{"formula": "CaCdBiF", "sg": "P4/nmm", "case": "Te substituting for Bi, 1 in 8", "xc": "PBEsol", "density of electronic states g(E) within roughly 0.4 eV on either side of the Fermi level [states/eV per atom]": 0.143}
{"formula": "alpha-quartz GeO₂ (0001) surface", "case": "9.6 Å thick film", "xc": "PBE", "electron affinity [eV]": 4.93}
{"formula": "Hf₃S₅Te", "sg": "R3", "case": "free-standing 2D crystal, 1L", "xc": "PBE+D3(BJ)", "ΔE_f [eV atom⁻¹]": -1.45}
{"formula": "tantalum sulfide (TaS₂)", "case": "V_S⁰ in a sheet, 36-site supercell, μ_Ta at the Ta-rich limit", "xc": "PET-OMat-S (machine-learned potential)", "defect formation enthalpy ΔH_f [eV]": 0.64}
{"formula": "intermetallic Li₃Ag", "sg": "Fm3̄m", "xc": "PBEsol", "ΔE_f [eV atom⁻¹]": -0.13}
{"formula": "NaLuSSe", "sg": "I4₁md", "case": "Na_Lu⁰, 32-atom simulation cell, with respect to the elemental phases", "xc": "PBE+D3", "remark": "doubtful: it includes the strain energy of another functional's geometry", "defect formation enthalpy ΔH_f [eV]": 5.05}
{"formula": "chromium silicide (CrSi₂)", "sg": "I4/mmm", "case": "(110) surface, 10.9 Å thick film", "xc": "PW91", "remark": "doubtful", "work function Φ [eV]": 4.17, "measured": "CrSi2 (P6222): work function = 3.9 eV (approximate mid-value of reported values)"}
{"formula": "In₆PAs₃Sb₂", "sg": "P3m1", "case": "As_In⁰ (site 1 of 6), periodic cell with 36 atoms", "xc": "PBE", "density of electronic states g(E) within roughly 0.4 eV on either side of the Fermi level [states/eV per atom]": 0.486}